## YSc3O8 (space group Cm)
MACE-MPA-0 (machine-learned potential) results
shear modulus (Hill average): 62.22 GPa
Young's modulus (Hill average): 166.1 GPa
Poisson's ratio (Hill average): 0.335
longitudinal speed of sound in a polycrystal: 7.708 km/s
transverse speed of sound in a polycrystal: 3.839 km/s
elastic Debye temperature: 567.7 K